Simulation summary

Task: estimate the DD-RSH-CAM result for a Sn dopant on a S site (Sn_S) in 2H-tungsten disulfide (P63/mmc, no. 194) (remark: a charge may not be stable).
Answer: transition level above valence band (+1/0) 0.01 eV and transition level below conduction band (+1/0) 1.60 eV

Task: estimate the HSE result for a W interstitial (W_i) in B-tantalum pentoxide (remark: a lower state may be missing; spin-orbit coupling matters here, and is left out; less sure for a partly filled d or f shell; a charge may not be stable; the host's gap is unsure; this method missed its lab check).
Answer: transition level above valence band (+2/+1) 3.62 eV, transition level below conduction band (+2/+1) 1.14 eV, transition level above valence band (+1/0) 3.82 eV and transition level below conduction band (+1/0) 0.94 eV

Task: estimate the dielectric-dependent range-separated hybrid r²SCAN result for Ge-for-Ga substitution in a freestanding monolayer of GaS (remark: such values missed their lab check).
Answer: transition level above valence band (+1/0) 2.67 eV, transition level below conduction band (+1/0) 1.62 eV, transition level relative to the vacuum level (+1/0) -4.66 eV, transition level above valence band (0/-1) 3.01 eV, transition level below conduction band (0/-1) 1.28 eV and transition level relative to the vacuum level (0/-1) -4.32 eV

Q: What does DD-RSH-CAM + a hydrogenic model with r²SCAN's band mass give for interstitial Al in α-Ga2O3 (R-3c) (remark: a lower state may be missing; the host's gap may be too wide; this method missed its lab check)?
A: The transition level above valence band (+3/+2) is 5.74 eV, the transition level below conduction band (+3/+2) is 0.16 eV, the transition level above valence band (+2/+1) is 5.83 eV, the transition level below conduction band (+2/+1) is 0.07 eV, the transition level above valence band (+1/0) is 5.89 eV and the transition level below conduction band (+1/0) is 0.02 eV.

Task: estimate the HSE result for a Re dopant on a Si site (Re_Si) in alpha-quartz silica (remark: spin-orbit coupling matters here, and is left out; less sure for a partly filled d or f shell; a charge may not be stable; the host's gap may be too narrow).
Answer: transition level above valence band (-2/-3) 7.69 eV and transition level below conduction band (-2/-3) 0.13 eV

Q: What does r²SCAN+rVV10 + SOC give for Hf interstitial inside the layer of free-standing monolayer 1T-HfSe2 (remark: such values missed their lab check)?
A: The transition level above valence band (+2/+1) is 0.39 eV, the transition level below conduction band (+2/+1) is 0.40 eV and the transition level relative to the vacuum level (+2/+1) is -5.33 eV.

Task: estimate the DD-r²SCAN result for a H interstitial neighboring a substitutional Al dopant (H_i–Al_C) in diamond (carbon) (most stable geometry for each charge state) (remark: the pair may not be bound).
Answer: transition level above valence band (0/-1) 4.48 eV, pressure coefficient of the transition level's height above the valence band (0/-1) 18 meV/GPa and pressure coefficient of the transition level's depth below the conduction band (0/-1) -12 meV/GPa

Q: What does dielectric-dependent range-separated hybrid r²SCAN give for S monovacancy in a freestanding 1T-phase HfS2 monolayer (remark: a shallow level, mostly set by the cell's size; depends on the cell's size; such values missed their lab check)?
A: The transition level above valence band (+2/+1) is 2.01 eV, the transition level below conduction band (+2/+1) is 1.04 eV, the transition level relative to the vacuum level (+2/+1) is -5.48 eV, the transition level above valence band (+1/0) is 2.37 eV, the transition level below conduction band (+1/0) is 0.68 eV and the transition level relative to the vacuum level (+1/0) is -5.12 eV.